## K₃MgZn₂As₃O₁₂ [C2, #5]
MACE-MPA-0 (machine-learned potential) results
formation energy: -1.82 eV per atom

## SnGe₅Te₆ [Pm, #6], Sb on the Ge site (SbGe) (site 3 of 3), 1 in 10
BLYP results
remark: doubtful: it includes the strain energy of another functional's geometry
substitution energy: 0.73 eV